Calculated properties

Crystal; Symmetry; Case; Theory; Calculated Eg (direct) [eV]
ScLuAl2O6; P-3m1; -; HSE06; 5.761
Ga2AlP3; I-4m2; using the Ga2AlAs3 cell parameters; HSE06@PBE; 2.013
zinc-blende SiGe; -; external pressure of 3 GPa; revTPSS; 2.144
YGaAl2N4; P-42m; ε_[001] = -1%, uniaxial; HSE06@PBE; 3.809
TiSiO4; Cmmm; on the lattice of SnSiO4; HSE06; 2.465
ZrSSe; -; two-dimensional crystal; HSE06@PBE; 2.351
SrAl2ZrO6; R32; at 16 GPa; PBEsol; 3.694
MgCdZnO3; Cm; -; LDA; 0.721